DFT results

YRhAu2 [I-4m2], (100) surface, 10.4 Å film by DFT-r2SCAN => density of states within about 0.2 eV of the Fermi level 0.463 states/eV per atom
K2NbCl6 [P4/mnc], I_Cl center (1-fold site), 1/24 substitution by r²SCAN+SOC => substitution energy 1.13 eV
NaCl-type InAs, (110) slab, 4.0 Å thick by r²SCAN+SOC => density of states within about 0.2 eV of the Fermi level 0.307 states/eV per atom
TaNbW2Se8 [P3m1], neutral v_Se center (site 2 of 8), supercell size: 36 atoms, reference: pure elements by rVV10 => defect formation energy 3.25 eV